AMSET (r2SCAN's bands fitted to HSE06's, with spin-orbit coupling) gives BeO (space group Pnnm) (temperature: 300, bands: hse06, carriers: holes, doping: 19) a relative contribution of polar optical phonons to hole scattering in the pure crystal at 300 K of 75 %, an AMSET electrical conductivity at 300 K for a hole concentration of 10¹⁹ cm⁻³ of 40 S/cm and a Seebeck coefficient calculated with AMSET at 300 K and a hole concentration of 10¹⁹ cm⁻³ of 374 μV K⁻¹. AMSET (r2SCAN's bands fitted to HSE06's, with spin-orbit coupling) predicts that NaScS2 (space group P63/mmc, no. 194) (temperature: 300, bands: hse06, carriers: holes, doping: 19) has a relative contribution of polar optical phonons to hole scattering in the pure crystal at 300 K of 94 %, a polar optical phonon scattering rate of holes in the pure crystal at 300 K of 79.3 per ps, an AMSET electrical conductivity at 300 K for a hole concentration of 10¹⁹ cm⁻³ of 56 S/cm and a Seebeck coefficient calculated with AMSET at 300 K and a hole concentration of 10¹⁹ cm⁻³ of 288 μV K⁻¹. AMSET without the carriers' screening of phonons (r2SCAN's bands fitted to HSE06's, with spin-orbit coupling) predicts that LiSr2CuN2 (space group C2/m, no. 12) (temperature: 300, bands: hse06, carriers: holes, doping: 19) has a relative contribution of polar optical phonons to hole scattering in the pure crystal at 300 K of 93 %, a polar optical phonon scattering rate of holes in the pure crystal at 300 K of 167.5 per ps, an AMSET electrical conductivity at 300 K for a hole concentration of 10¹⁹ cm⁻³ of 7 S/cm and a Seebeck coefficient calculated with AMSET at 300 K and a hole concentration of 10¹⁹ cm⁻³ of 438 μV K⁻¹. AMSET (r2SCAN's bands fitted to HSE06's, with spin-orbit coupling) gives KTaWN4 (space group I-4) (temperature: 300, bands: hse06, carriers: holes, doping: 19) a relative contribution of polar optical phonons to hole scattering in the pure crystal at 300 K of 68 %, a polar optical phonon scattering rate of holes in the pure crystal at 300 K of 47.0 per ps and a Seebeck coefficient calculated with AMSET at 300 K and a hole concentration of 10¹⁹ cm⁻³ of 338 μV K⁻¹.